Calculated properties

SevenNet-0 (machine-learned potential) gives AgCuLi$_2$O$_4$Sr$_2$ [C2] a S-wave velocity of the polycrystalline material of 2.312 km s⁻¹ and a Debye characteristic temperature from elastic data of 311.6 K. PET-OMat-S (machine-learned potential) gives ordered Cd$_{0.4}$Zn$_{0.6}$Te$_{0.3}$S$_{0.1}$Se$_{0.6}$ [Pm] a S-wave velocity of the polycrystalline material of 1.943 km s⁻¹ and a Debye characteristic temperature from elastic data of 214.6 K. PBEsol gives Ag2Al2SSe3 [C2] a S-wave velocity of the polycrystalline material of 1.898 km s⁻¹ and a Debye characteristic temperature from elastic data of 222.6 K. PET-OMat-S (machine-learned potential) predicts that Fe$_2$Mn$_2$Ni$_6$PdPt$_5$ [Fmm2] has a S-wave velocity of the polycrystalline material of 2.607 km s⁻¹ and a Debye characteristic temperature from elastic data of 366.4 K. PBEsol gives Co$_6$Si$_6$Ti [P6/mmm] a S-wave velocity of the polycrystalline material of 4.746 km s⁻¹ and a Debye characteristic temperature from elastic data of 695.9 K. r2SCAN predicts that ordered In$_{0.25}$Al$_{0.75}$As$_{0.75}$P$_{0.25}$ [Pm] has a S-wave velocity of the polycrystalline material of 3.248 km s⁻¹ and a Debye characteristic temperature from elastic data of 375.5 K. PBEsol gives Nb$_2$Ta$_3$Te$_4$ [Cm] a S-wave velocity of the polycrystalline material of 2.008 km s⁻¹ and a Debye characteristic temperature from elastic data of 242.0 K. MACE-MPA-0 (machine-learned potential) gives ordered BiSbAs$_{1.5}$P$_{0.5}$ [Cm] a S-wave velocity of the polycrystalline material of 1.478 km s⁻¹ and a Debye characteristic temperature from elastic data of 162.7 K.